Ba₂CdAsBi (Cmc2₁), (110) facet, 9.1 Å thick film by DFT-PBEsol => computed bandgap 0.56 eV
Ir₄CuAl₂Ga (Fmm2) by DFT-r2SCAN => computed bandgap 0.00 eV
Au₂Ga₅, (001)-cut slab, thickness: approx. 10 Å, indexing: ordered cell by DFT-PBEsol => computed bandgap 0.00 eV
Hf₂S₃Se (Pm), free-standing 2D crystal, 1 ML by evGW0@r2SCAN => computed bandgap 2.67 eV
VMn2Zn (P4/mmm), (110) surface, 6.2 Å film by DFT (LDA) (remark: doubtful) => computed bandgap 0.00 eV
Ga₂AlNP₂ (I4̄m2) by r2SCAN+D3(BJ) => computed bandgap 1.07 eV
tantalum monoxide (Pm3̄m) by HISS => computed bandgap 0.00 eV
Zr₅TaRu₈Al₂ (P2/m) by DFT-r2SCAN => computed bandgap 0.00 eV